DFT results

| compound | method | remark | log10 of the high-pressure-limit rate constant in s⁻¹ at 200 °C | log10 of the high-pressure-limit rate constant in s⁻¹ at 300 °C | log10 of the high-pressure-limit rate constant in s⁻¹ at 400 °C |
|---|---|---|---|---|---|
| gas-phase reaction BMe2(OEt) → BMe2(OH) + C2H4 | transition-state theory on CCSD(T)//PBE0-D3(BJ) | not checked against measurements | -16.6 | -11.3 | -7.5 |